Calculated properties

Task: estimate the LDA (VWN) result for ReSSe in P-3m1, no. 164 (on the lattice of WSSe).
Answer: density of states within about 0.2 eV of the Fermi level 0.691 states/eV per atom

Task: estimate the optB88-vdW result for CuInClBr in Amm2 (remark: doubtful).
Answer: density of states within about 0.2 eV of the Fermi level 0.252 states/eV per atom

Task: estimate the DFT (LDA) result for ordered Hf<sub>0.5</sub>Zr<sub>0.5</sub> in P-6m2, no. 187.
Answer: density of states within about 0.2 eV of the Fermi level 0.922 states/eV per atom and mean Fermi velocity 2.976 10⁵ m/s

Q: What does DFT-PBEsol give for MnFePd3Ni3 in P-4m2 (+2% biaxial strain in the (001) plane)?
A: The density of states within about 0.2 eV of the Fermi level is 0.689 states/eV per atom, the spin polarisation near the Fermi level is -42.85 %, the largest spin moment on one atom is 3.714 μB, the energy relative to the unstrained cell is 6.814 meV/atom and the mean in-plane stress, positive in tension is 4.267 GPa.

Task: estimate the DFT-PBE result for HgMg<sub>2</sub>Se<sub>3</sub> in P-3m1, no. 164 (remark: doubtful).
Answer: density of states within about 0.2 eV of the Fermi level 0.070 states/eV per atom

Task: estimate the DFT-PBEsol result for marcasite FeTe<sub>2</sub> (-2% uniaxial strain along [010]).
Answer: density of states within about 0.2 eV of the Fermi level 0.109 states/eV per atom, energy relative to the unstrained cell 6.528 meV/atom and uniaxial stress, positive in tension -5.102 GPa

Q: What does DFT-PBE give for hexagonal Ni<sub>2</sub>In in P6<sub>3</sub>/mmc, no. 194 (at 8 GPa) (remark: doubtful: the average over energy may be far from the value at the Fermi level itself, and can even change the other way)?
A: The density of states within about 0.2 eV of the Fermi level is 0.619 states/eV per atom.

Q: What does DFT-PBE give for Ti<sub>4</sub>CN<sub>3</sub> in Cmmm, no. 65 (-0.5% biaxial strain in the (100) plane)?
A: The density of states within about 0.2 eV of the Fermi level is 0.365 states/eV per atom, the energy relative to the unstrained cell is 0.953 meV/atom and the mean in-plane stress, positive in tension is -3.038 GPa.

Task: estimate the DFT-PBE result for NiAs-type MoN in P63/mmc (remark: doubtful: the k-mesh, or the interpolation on it, may be too coarse).
Answer: density of states within about 0.2 eV of the Fermi level 0.475 states/eV per atom and mean Fermi velocity 6.844 10⁵ m/s

Q: What does DFT-PBEsol give for C15 HfV2 in Fd-3m (+2% biaxial strain in the (001) plane, other dimensions held)?
A: The density of states within about 0.2 eV of the Fermi level is 2.321 states/eV per atom, the energy relative to the unstrained cell is 11.46 meV/atom and the mean in-plane stress, positive in tension is 5.613 GPa.

Q: What does DFT-PBE give for RuWO<sub>5</sub> in I4mm, no. 107?
A: The density of states within about 0.2 eV of the Fermi level is 0.557 states/eV per atom, the spin polarisation near the Fermi level is -14.49 % and the largest spin moment on one atom is 0.659 μB.

Task: estimate the DFT-PBE result for PdAu in R-3m, no. 166 (+1.2% biaxial strain in the (10-10) plane).
Answer: density of states within about 0.2 eV of the Fermi level 0.678 states/eV per atom, mean Fermi velocity 4.943 10⁵ m/s, energy relative to the unstrained cell 2.520 meV/atom and mean in-plane stress, positive in tension 2.174 GPa